Computed values

With r2SCAN meta-GGA, we obtain for the (0001) surface of AuAl (P63/mcm) (9.5 Å film) a work function of 4.69 eV.

Calculations on a (111) slab of Y₂FeGa₆ (slab thickness of about 15 Å, surface indexed in the ordered cell) with DFT (PBEsol) yield a work function of 4.23 eV.